formula; space group; theory; remark; K/μ; longitudinal acoustic velocity [km/s]; shear sound velocity [km/s]; average sound velocity [km/s]; T_Debye [K]; minimum phonon thermal conductivity [W/mK]
Mg2HfSnN4; P2/m; r²SCAN; -; 1.42; 6.95; 4.19; 4.63; 616; 1.7
Sr2Zn4Ge3Si; P-4m2; r²SCAN; metallic, and in good metals electrons carry most of the heat; 1.81; 4.52; 2.55; 2.83; 311; 0.73
La2NiGaSi2; Imm2; r²SCAN; metallic, and in good metals electrons carry most of the heat; 1.78; 5.13; 2.91; 3.23; 346; 0.79
LaYTe3; Cmcm; r2SCAN+rVV10; -; 2.40; 3.69; 1.91; 2.14; 197; 0.40